First-principles data

Task: estimate the PBEsol result for rhombohedral Co₃Cu₃Sn₂ (space group R3m).
Answer: electronic DOS in a window of about ±0.2 eV centered on the Fermi energy 0.924 states/eV per atom, spin polarization P close to the Fermi level -57.19 % and highest spin moment of any atom 1.441 Bohr magnetons

Task: estimate the PBEsol result for rhombohedral AgLi₅AlSn (space group R3m).
Answer: electronic DOS in a window of about ±0.2 eV centered on the Fermi energy 0.321 states/eV per atom

Task: estimate the PBE result for orthorhombic TiVO₄ (space group Cmmm) (-0.5% biaxial strain in the (010) plane).
Answer: electronic DOS in a window of about ±0.2 eV centered on the Fermi energy 0.445 states/eV per atom, spin polarization P close to the Fermi level 99.66 % and highest spin moment of any atom 1.052 Bohr magnetons

Q: What does rev-vdW-DF2 give for cubic PtAu₃ (space group Pm3̄m) (on the lattice of Ru3Pt) (remark: doubtful)?
A: The electronic DOS in a window of about ±0.2 eV centered on the Fermi energy is 0.394 states/eV per atom and the avg. Fermi velocity v_F is 7.334 10⁵ m/s.

Q: What does PBEsol give for an isolated sheet of Sn₂Cd₂P₂IBr (on the lattice of Sn2Ge2P2IBr)?
A: The electronic DOS in a window of about ±0.2 eV centered on the Fermi energy is 0.189 states/eV per atom.

Q: What does LDA give for rhombohedral HfZrSe₄ (space group R3̄m) (at 6 GPa)?
A: The electronic DOS in a window of about ±0.2 eV centered on the Fermi energy is 0.365 states/eV per atom.

Task: estimate the optB88-vdW result for orthorhombic Ti₂Nb₂CN₃ (space group Pmmm).
Answer: electronic DOS in a window of about ±0.2 eV centered on the Fermi energy 0.405 states/eV per atom

Task: estimate the r2SCAN result for tetragonal TaW₂ (space group I4/mmm) (on the lattice of TaNi2).
Answer: electronic DOS in a window of about ±0.2 eV centered on the Fermi energy 0.436 states/eV per atom and avg. Fermi velocity v_F 8.257 10⁵ m/s

Task: estimate the WC result for orthorhombic BaCrSTe (space group Pmm2).
Answer: electronic DOS in a window of about ±0.2 eV centered on the Fermi energy 0.313 states/eV per atom, spin polarization P close to the Fermi level 100 % and highest spin moment of any atom 3.674 Bohr magnetons

Task: estimate the PBE result for D022 VNi₃ (at 6 GPa).
Answer: electronic DOS in a window of about ±0.2 eV centered on the Fermi energy 0.636 states/eV per atom and avg. Fermi velocity v_F 2.815 10⁵ m/s

Task: estimate the optB88-vdW result for orthorhombic ZrTaTi₂Si₄ (space group Cmmm) (-2.25% biaxial strain in the (001) plane, other dimensions held).
Answer: electronic DOS in a window of about ±0.2 eV centered on the Fermi energy 0.536 states/eV per atom

Q: What does LDA give for hexagonal WSnTe₄ (space group P6̄m2)?
A: The electronic DOS in a window of about ±0.2 eV centered on the Fermi energy is 0.369 states/eV per atom.

Task: estimate the PBEsol result for trigonal CoPtNi (space group P3m1) (+0.75% uniaxial strain along [11-20]).
Answer: electronic DOS in a window of about ±0.2 eV centered on the Fermi energy 1.167 states/eV per atom, avg. Fermi velocity v_F 3.281 10⁵ m/s, spin polarization P close to the Fermi level -70.15 %, highest spin moment of any atom 1.802 Bohr magnetons, strain-induced change in total energy 0.708 meV atom⁻¹ and longitudinal stress in uniaxial tension (+) or compression (−) 2.405 GPa

Q: What does LDA give for hexagonal CaCu₅ (space group P6/mmm) (+1% biaxial strain in the (0001) plane)?
A: The electronic DOS in a window of about ±0.2 eV centered on the Fermi energy is 0.413 states/eV per atom.

Q: What does PBE+SOC give for TaNi2 (space group I4/mmm) (+1.5% biaxial strain in the (100) plane)?
A: The electronic DOS in a window of about ±0.2 eV centered on the Fermi energy is 0.501 states/eV per atom and the avg. Fermi velocity v_F is 3.722 10⁵ m/s.

Q: What does revPBE give for tetragonal V₂Se₅ (space group I4/mmm) (at 6 GPa) (remark: doubtful: the k-mesh, or the interpolation on it, may be too coarse)?
A: The electronic DOS in a window of about ±0.2 eV centered on the Fermi energy is 0.742 states/eV per atom.

Q: What does LDA give for tetragonal La₂Ni₂In (space group P4/mbm) (+4.5% shear strain between [110] and [001])?
A: The electronic DOS in a window of about ±0.2 eV centered on the Fermi energy is 0.697 states/eV per atom.

Q: What does PBE give for cubic YS (space group Fm3̄m) (on the lattice of ScS)?
A: The electronic DOS in a window of about ±0.2 eV centered on the Fermi energy is 0.379 states/eV per atom and the avg. Fermi velocity v_F is 10.16 10⁵ m/s.

Q: What does revPBE give for Fe2Ni (space group P-3m1) (+1.5% biaxial strain in the (10-10) plane, other dimensions held)?
A: The electronic DOS in a window of about ±0.2 eV centered on the Fermi energy is 1.168 states/eV per atom, the avg. Fermi velocity v_F is 2.733 10⁵ m/s, the spin polarization P close to the Fermi level is -63.95 % and the highest spin moment of any atom is 2.554 Bohr magnetons.

Q: What does LDA give for monoclinic Co₂TiAl₄ (space group Cm) (-1.5% uniaxial strain along [001])?
A: The electronic DOS in a window of about ±0.2 eV centered on the Fermi energy is 0.639 states/eV per atom, the strain-induced change in total energy is 1.205 meV atom⁻¹ and the longitudinal stress in uniaxial tension (+) or compression (−) is -2.014 GPa.

Q: What does r2SCAN give for EuCd2Sb2 (space group P-3m1) (at 6 GPa) (remark: doubtful)?
A: The electronic DOS in a window of about ±0.2 eV centered on the Fermi energy is 0.120 states/eV per atom and the spin polarization P close to the Fermi level is 81.32 %.

Q: What does PBEsol give for monoclinic CuZr (space group Cm) (+0.5% biaxial strain in the (001) plane)?
A: The electronic DOS in a window of about ±0.2 eV centered on the Fermi energy is 0.986 states/eV per atom.

Task: estimate the PBE result for rocksalt TaC (space group Fm3̄m).
Answer: electronic DOS in a window of about ±0.2 eV centered on the Fermi energy 0.321 states/eV per atom, avg. Fermi velocity v_F 9.444 10⁵ m/s, polycrystalline shear modulus in the Voigt-Reuss-Hill approximation 218.5 GPa, VRH-averaged elastic modulus E 535.8 GPa, elastic stiffness constant C11 727.5 GPa and elastic stiffness constant C12 125.3 GPa
Experimentally, it has a shear modulus of 220 GPa (B1, 300 K), a Young's modulus of 560 GPa, a C11 of 595 GPa (B1, single crystal, ultrasonics) and a C12 of 150 GPa (B1, single crystal, neutron data).

Q: What does PBE give for cubic Co₃Au (space group Pm3̄m)?
A: The electronic DOS in a window of about ±0.2 eV centered on the Fermi energy is 0.998 states/eV per atom, the avg. Fermi velocity v_F is 3.548 10⁵ m/s, the spin polarization P close to the Fermi level is -73.35 % and the highest spin moment of any atom is 1.750 Bohr magnetons.